First-principles data

| compound | space group | theory | remark | highest zone-center phonon [cm-1] |
|---|---|---|---|---|
| Nb$_{3}$MoRu$_{2}$ | Cmmm, #65 | PET-OMat-S (machine-learned potential) | without LO-TO splitting | 243 |
| YSc2Ni3 | P4/mmm | PBEsol | without LO-TO splitting | 271 |
| La$_{3}$CSb | P6$_{3}$/mmc, #194 | PBEsol | without LO-TO splitting | 507 |
| Mg3Ru2PtSn3 | P-62m | PBEsol | without LO-TO splitting | 324 |
| CoCu$_{2}$Al$_{3}$ | P3m1, #156 | EAM (force field) | doubtful: it relaxed to a cell whose proportions differ from the given one's by over 8%; without LO-TO splitting | 302 |
| MoReS$_{3}$Te | Pmn2$_{1}$, #31 | rVV10 | without LO-TO splitting | 373 |
| VMo | Pm-3m, #221 | PBEsol | without LO-TO splitting | 299 |
| Nb4B2SnAs | P-6m2 | MACE-MPA-0 (machine-learned potential) | without LO-TO splitting | 490 |